DFT results

Task: estimate the DFT-PBEsol result for a neutral Hf-site vacancy (VHf) (6-fold site) in Hf<sub>7</sub>Ba<sub>2</sub>O<sub>16</sub> (R-3) (supercell of 25 atoms).
Answer: average nearest-neighbor outward relaxation at the defect site 0.210 Å and largest displacement of a host atom 0.240 Å

Q: What does PET-OMat-S (machine-learned potential) give for IrRh2Al3 (C2/m)?
A: The bulk modulus B<sub>0</sub> is 201 GPa.

Q: What does DFT-PBE give for a (100)-oriented Ge<sub>4</sub>Si surface (C2/m) (5.7 Å layer with hydrogen surface passivation) (remark: doubtful: the cell's symmetry or starting geometry may have kept it from a lower structure)?
A: The EA is 3.27 eV.

Q: What does DFT-PBE give for Ti<sub>2</sub>ZrHfSi<sub>4</sub> (Pm)?
A: The formation enthalpy is -0.80 eV per atom.

Q: What does MACE-MPA-0 (machine-learned potential) give for a neutral Zr-site vacancy (VZr) (site 3 of 3) in Zr<sub>3</sub>Hf<sub>3</sub>N<sub>4</sub>O<sub>6</sub> (Cm) (32-atom host supercell, chemical potentials taken from the elemental phases)?
A: The defect formation energy is 10.41 eV.

Task: estimate the DFT-HSE06 result for neutral antisite Se on the Pt sublattice (SePt) in a sheet of PtSnTeSSe<sub>2</sub> (supercell of 36 atoms) (remark: doubtful).
Answer: VBM depth below vacuum 5.98 eV

Q: What does SevenNet-0 (machine-learned potential) give for InAlO3 (R3c)?
A: The Voigt–Reuss–Hill shear modulus is 81.35 GPa, the Young's modulus E in the Hill approximation is 208.9 GPa, the elastic stiffness constant C<sub>11</sub> is 325.4 GPa, the elastic stiffness constant C<sub>12</sub> is 140.4 GPa, the elastic stiffness constant C<sub>13</sub> is 86.78 GPa and the elastic stiffness constant C<sub>33</sub> is 218.5 GPa.

Q: What does DFT-PBE give for a (001)-oriented orthorhombic PtSi surface (6.0 Å slab)?
A: The work function is 4.70 eV.
In experiments on PtSi (Pnma), the work function is 4.97 eV.

Q: What does PBE0@PBE give for a (11-20)-oriented Mg<sub>3</sub>P<sub>2</sub> surface (P-3m1) (10.3 Å slab)?
A: The VBM depth below vacuum is 5.13 eV.

Task: estimate the DFT-PBEsol result for Nb at the Zr position (NbZr) in Pt<sub>3</sub>ZrSi<sub>4</sub> (Pm) (biaxially strained by -3% in the ordered crystal's own (001) plane, 1 out of 4).
Answer: electronic DOS in a window of about ±0.4 eV centered on the Fermi energy 0.443 states/eV per atom

Task: estimate the DFT-PBE result for a neutral O vacancy (site 13 of 14) in SiO2 (Cm) (36-atom cell, O-rich) (remark: doubtful).
Answer: defect formation energy 5.34 eV

Q: What does rigid-ion Morse (force field) give for ZnSiO<sub>3</sub> (R3c)?
A: The bulk modulus B<sub>0</sub> is 190 GPa.
Experimentally, ZnSiO3 (ilmenite) has a bulk modulus of 216 GPa (K' assumed 4, static compression XRD).

Task: estimate the DFT-PBEsol result for NbWO<sub>4</sub> (Cmmm).
Answer: a 6.968 Å, lattice constant b 7.029 Å, c-axis length 2.762 Å, density ρ 8.365 g/cm3, average nearest-neighbor distance ⟨d<sub>NN</sub>⟩ 1.989 Å and shortest interatomic distance 1.953 Å

Task: estimate the revTPSS result for As at the P position (AsP) (site 1 of 3) in Ni<sub>6</sub>Ca<sub>2</sub>P<sub>5</sub> (I4/mmm) (x_As = 10%).
Answer: electronic DOS in a window of about ±0.4 eV centered on the Fermi energy 0.552 states/eV per atom

Q: What does DFT (LDA) give for Ta2Te3S (P3m1)?
A: The theoretical electronic band gap is 0.00 eV.

Q: What does DFT-PBEsol give for a (110)-oriented TiZrN<sub>2</sub> surface (P4/mmm) (4.4 Å slab)?
A: The electronic DOS in a window of about ±0.2 eV centered on the Fermi energy is 0.547 states/eV per atom.